Computed values

Li3CaMnN3 (space group R-3, no. 148) by r2SCAN -> volume 10.8 Å³ per atom
Ta11Al4 (space group P2/m, no. 10) by r2SCAN -> volume 17.3 Å³ per atom
CsYF4 (space group Cmcm, no. 63) by r2SCAN -> volume 22.0 Å³ per atom
SrHgSiS4 (space group Ama2) by HSE06 -> volume 24.5 Å³ per atom